Computed values

We ran r²SCAN+rVV10 on Al₃AsSe₃ (Amm2) and found that its magnetization M is 0.00 μB/atom. We ran r2SCAN on HfRuGe (P6̄2m) and found that its formation energy per atom is -0.79 eV per atom. When TiTe₃ (P2₁/m) is calculated with r²SCAN+rVV10, the crystal density is 6.56 g/cm³, the energy above the lowest-energy combination of other phases is 40 meV/atom, the atomization energy per atom is 3.69 eV per atom and the electronic density of states at the Fermi level N(EF) is 0.34 per eV per atom. We ran r2SCAN on ScIn (P4/mmm) and found that its magnetization M is 0.00 μB/atom. When α-CaAlF₅ is calculated with r2SCAN, the total (electronic + ionic) dielectric constant is 5.7. When AsIO₂F₄ (C2) is calculated with r²SCAN+D4, the formation energy per atom is -1.56 eV per atom. We ran isotropic Eliashberg theory in PBEsol on ThPb (Fm3̄m) and found that its isotropic Eliashberg Tc is 0.0 K. We ran r²SCAN+rVV10 on Sb₃S₄Cl (P2₁/m) and found that its formation energy per atom is -0.45 eV per atom. We ran r2SCAN on LiRh₂Si₂ (I4/mmm) and found that its highest Γ-point phonon frequency without LO–TO splitting is 487 cm^-1, its wavenumber of the softest optical phonon is 177 cm^-1 and its root mean square phonon frequency ω_rms is 272 cm^-1. When BaSnI₄ (P2/c) is calculated with r²SCAN+rVV10, the atomic volume is 43.7 Å³ per atom. We ran r²SCAN+rVV10 on PtIrTe₃ (R3̄m) and found that its plasma frequency maximized over polarization directions is 5.09 eV and its average in-plane plasma frequency is 5.09 eV. We ran r²SCAN+rVV10 on K2BaSbH (P4/mmm) and found that its magnetization M is 0.00 μB/atom. We ran r2SCAN on ZrVP (I4/mmm) and found that its energy width of the hyperbolic regime is 0.00 eV, its chroma C* is 3, its lightness in CIE L*a*b* colour space is 80, its a* is -2, its b* is 1 and its lowest plasma energy ħω_p over all polarisations is 3.10 eV. We ran r²SCAN+rVV10 on Cs₄ZnGe₃Cl₁₂ (R3m) and found that its lowest optical phonon frequency at Γ is 14 cm^-1, its highest phonon frequency at Γ with the non-analytical term correction is 308 cm^-1 and its average frequency of the IR-active modes is 16 cm^-1. When CdZnGe₂P₄ (I4̄) is calculated with HSE06, the atomic volume is 21.3 Å³ per atom. When cubic perovskite BaMoO₃ (Pm3̄m) is calculated with r2SCAN, the maximum local magnetic moment is 0.82 Bohr magnetons, the net magnetization is 0.00 T and the spin polarization ratio at the Fermi energy (absolute value) is 0.0 %. When KClF₂ (R3̄m) is calculated with HSE06, the atomic volume is 18.6 Å³ per atom. We ran r2SCAN on SrCu (Cmcm) and found that its ρph(300 K) along the most conductive axis is 9.62 micro-ohm cm, its resistivity anisotropy ρ_max/ρ_min is 2.49, its ρph(77 K) from Ziman's formula with r2SCAN is 2.94 micro-ohm cm, its r2SCAN phonon-limited TCR at 300 K is 0.34 % per K, its r2SCAN Drude scattering time τ at 300 K is 18.2 fs and its Drude plasma frequency calculated with r2SCAN is 4.35 eV. We ran HSE06 on CaIn₂As₂ (P6₃/mmc) and found that its calculated minimum direct energy gap is 0.56 eV. When Nb₂Pt₃InSn₂ (Imm2) is calculated with r2SCAN, the crystal density is 10.28 g/cm³, the atomization energy per atom is 5.31 eV per atom and the electronic density of states at the Fermi level N(EF) is 0.58 per eV per atom. When Mg₅ScAl₇Si₅N₁₈ (P1) is calculated with r2SCAN, the formation energy per atom is -1.49 eV per atom. When Cs₄SnSbF₃ (P3m1) is calculated with rev-vdW-DF2, the crystal density is 4.82 g/cm³ and the energy above the lowest-energy combination of other phases is 10 meV/atom. When CaCd₂As₂ (P3̄m1) is calculated with r²SCAN+rVV10, the crystal density is 5.78 g/cm³, the energy above the lowest-energy combination of other phases is -87 meV/atom and the atomization energy per atom is 2.94 eV per atom. In the lab, it shows a density of 5.74 g/cm³ (CaAl2Si2 type, X-ray density, X-ray diffraction). When NbSe₂ (Fd3̄m) is calculated with r2SCAN, the magnetization M is 0.00 μB/atom.